{"compound": "InCuSbTe4", "space_group": "Imma, orthorhombic", "method": "PBEsol", "elastic Debye temperature [K]": 136.1}
{"compound": "SrPbIn2Al2Te8", "space_group": "P422", "method": "PBEsol", "elastic Debye temperature [K]": 170.0}
{"compound": "Rh2Nb", "space_group": "I4/mmm, tetragonal", "method": "HSE06", "elastic Debye temperature [K]": 372.1}
{"compound": "Al3B2As5", "space_group": "Imm2, orthorhombic", "method": "PET-OMAD-S (machine-learned potential)", "elastic Debye temperature [K]": 432.3}
{"compound": "Co7Na4O16", "space_group": "P21, monoclinic", "method": "PBEsol", "elastic Debye temperature [K]": 427.9}
{"compound": "PbMg3SrN4", "space_group": "P-1, triclinic", "system": "P1 ordering, 27% unlike pairs", "method": "PET-MAD-S 1.6+D3(BJ) (machine-learned potential)", "elastic Debye temperature [K]": 425.1}
{"compound": "GaTlZnSe2Te2", "space_group": "C2, monoclinic", "method": "PBEsol", "elastic Debye temperature [K]": 181.5}
{"compound": "Mn2NbZr2", "space_group": "Immm, orthorhombic", "method": "PBEsol", "elastic Debye temperature [K]": 355.2}
{"compound": "NiHf3C", "space_group": "Cmcm, orthorhombic", "method": "r2SCAN", "elastic Debye temperature [K]": 352.5}
{"compound": "RhCoAs2", "space_group": "P21/m, monoclinic", "method": "r2SCAN", "elastic Debye temperature [K]": 400.4}
{"compound": "PdPtSi2", "space_group": "P4/mmm, tetragonal", "method": "PET-OMat-S (machine-learned potential)", "elastic Debye temperature [K]": 122.6}
{"compound": "ordered In0.25Ga0.75P0.5Sb0.5", "space_group": "Cmm2, orthorhombic", "method": "MACE-MPA-0 (machine-learned potential)", "elastic Debye temperature [K]": 262.1}
{"compound": "Ti4Si2SnPb", "space_group": "P2/m, monoclinic", "method": "PBEsol", "elastic Debye temperature [K]": 296.4}
{"compound": "Zn2BaCs2S4", "space_group": "C2/m, monoclinic", "system": "using the Cs2BaZn2Se4 cell parameters", "method": "PBEsol", "elastic Debye temperature [K]": 140.2}
{"compound": "CdInTlGeTe4", "space_group": "I222, orthorhombic", "system": "using the TlInCdGeSe4 cell parameters", "method": "PBEsol", "elastic Debye temperature [K]": 190.7}
{"compound": "BeHgZn2Te4", "space_group": "R3m", "method": "PBEsol", "elastic Debye temperature [K]": 205.2}